First-principles data

| Formula | Space group | Method | Result |
|---|---|---|---|
| Nb6P2N | C2/m | DFT-r2SCAN | distance between the nearest niobium and nitrogen atoms 2.19 Å; distance between the nearest niobium and phosphorus atoms 2.54 Å |
| La5Pt2 | C2/c | DFT-r2SCAN | distance between the nearest lanthanum and platinum atoms 2.92 Å |
| La2RhSi2 | C2/m | DFT-r2SCAN | NN Si–Si separation 2.39 Å; distance between the nearest rhodium and silicon atoms 2.47 Å; distance between the nearest lanthanum and rhodium atoms 3.00 Å; distance between the nearest lanthanum and silicon atoms 3.06 Å |
| CuCr(NH3)4O4 | C2/c | r²SCAN+rVV10 | distance between the nearest nitrogen and hydrogen atoms 1.02 Å; distance between the nearest chromium and oxygen atoms 1.64 Å; distance between the nearest copper and nitrogen atoms 2.00 Å |